{"compound": "CoGaSe3", "space_group": "Pnma", "method": "r2SCAN shifted to the HSE06 gap", "calculated blueshift of the absorption onset from the bandgap [eV]": 0.09, "energy at which direct absorption first reaches 10 per micrometre [eV]": 1.98, "coefficient of direct absorption for 589 nm light [per μm]": 17, "theoretical maximum power conversion efficiency of a 0.5 μm thick solar cell from direct absorption [%]": 27.0}
{"compound": "Ge2 Hg1 I4", "space_group": "R-3m", "method": "r2SCAN+rVV10", "calculated E_g (direct) [eV]": 2.07, "calculated SOC-corrected band gap [eV]": 1.93}
{"compound": "Au1 Cu1 Pt1 Sc1", "space_group": "I-4m2", "method": "r²SCAN", "ε_2^inter(3 eV)": 16, "ε_2^inter(5 eV)": 9.8}
{"compound": "CaScPt", "space_group": "Pnma", "method": "r²SCAN", "K_0 [GPa]": 69}
{"compound": "O8 Se2 Tl1 Y1", "space_group": "C2/m", "method": "r2SCAN shifted to the HSE06 gap", "energy at which direct absorption first reaches 1 per micrometre [eV]": 5.79, "calculated blueshift of the absorption onset from the bandgap [eV]": 0.24, "energy at which direct absorption first reaches 10 per micrometre [eV]": 6.05, "coefficient of direct absorption for 589 nm light [per μm]": 0.00, "theoretical maximum power conversion efficiency of a 0.5 μm thick solar cell from direct absorption [%]": 0.0}
{"compound": "Bi2 La4 N2 S1", "space_group": "C2/m", "method": "r2SCAN+rVV10", "remark": "metallic, and in good metals electrons carry most of the heat", "Pugh's ratio B/G": 1.95, "longitudinal sound velocity [km/s]": 3.26, "sound velocity v_T (shear mode) [km/s]": 1.80, "mean sound velocity v_m [km/s]": 2.00, "θ_D [K]": 197, "amorphous limit of the lattice thermal conductivity [W m-1 K-1]": 0.42}
{"compound": "SrGa2Si2O8", "space_group": "P21/c", "method": "r²SCAN", "single-crystal elastic constant C44 [GPa]": 48.4, "single-crystal elastic constant C55 [GPa]": 30.3, "single-crystal elastic constant C66 [GPa]": 40.8, "single-crystal elastic constant C15 [GPa]": -5.5, "single-crystal elastic constant C25 [GPa]": -3.9, "single-crystal elastic constant C35 [GPa]": 1.7}
{"compound": "Sc2MgS", "space_group": "R3m", "method": "r²SCAN", "electric field gradient V_zz at Mg [×10²¹ V/m²]": -1.71, "EFG asymmetry (Mg)": 0.00, "magnitude of the Mg quadrupole coupling constant [MHz]": 8.24, "max. NQR freq. (Mg) [MHz]": 2.47, "electric field gradient V_zz at S [×10²¹ V/m²]": 1.14, "EFG asymmetry (S)": 0.00}
{"compound": "Cu2 Ge4 Hf1 Zr1", "space_group": "P4mm", "method": "r²SCAN", "unscreened free-carrier plasma energy ħω_p [eV]": 4.69, "lowest of the three principal unscreened plasma energies [eV]": 3.64, "lowest plasmon energy ħω_pl [eV]": 17.87, "α_s (opaque sample) [%]": 42, "daylight transmittance of a 10 nm film [%]": 20, "bandwidth of hyperbolic dispersion [eV]": 0.00}
{"compound": "Fe2Pd3Pt3", "space_group": "Pmmm", "method": "r²SCAN", "electric field gradient V_zz at Fe [×10²¹ V/m²]": 1.57, "EFG asymmetry (Fe)": 0.66}
{"compound": "Ba4Fe2PtO10", "space_group": "Cmce", "method": "r2SCAN+U", "VBM offset between the two spin channels [eV]": 0.35, "opposite-spin conduction band edge above the CBM [eV]": 0.99}
{"compound": "Am1 Mo1 O5", "space_group": "P2_1/c", "method": "r²SCAN", "abs(m_spin) on Am (SOC) [Bohr magnetons]": 4.37, "spin contribution to the total magnetic moment with SOC [μB per formula unit]": 4.84}
{"compound": "In1 Sb2 Zr2", "space_group": "P4/mbm", "method": "r²SCAN", "λ_dip (reflectance) [nm]": 530, "reflectance at the dip minimum [%]": 45}
{"compound": "C12H14O7", "space_group": "P2_1", "method": "r2SCAN+rVV10 shifted to the HSE06 gap", "n (λ = 589 nm, E at 30° to a)": 1.60, "n (E ∥ b, λ = 589 nm)": 1.62, "n(589 nm) at 30° from c": 1.68}
{"compound": "Ba1 Mg3 Rh2", "space_group": "Cmcm", "method": "r²SCAN", "barium 5d density of states at the Fermi energy per eV per barium atom": 0.49, "rhodium 4d density of states at the Fermi energy per eV per rhodium atom": 0.30}
{"compound": "HfCuIn", "space_group": "Cmcm", "method": "r²SCAN", "unscreened free-carrier plasma energy ħω_p [eV]": 3.93, "lowest of the three principal unscreened plasma energies [eV]": 3.18, "lowest plasmon energy ħω_pl [eV]": 13.63, "α_s (opaque sample) [%]": 46, "daylight transmittance of a 10 nm film [%]": 21, "bandwidth of hyperbolic dispersion [eV]": 0.00}